1. reaction cyclo[C(CH2CH3)CH2CH2CHCH]* → EtCpH* + H* on Ir(211), EtCpH: 1-ethylcyclopentadiene: optB88-vdW//rev-vdW-DF2 (remark: the same calculation in rev-vdW-DF2 missed its lab check) activation energy from the adsorbed reactant 0.27 eV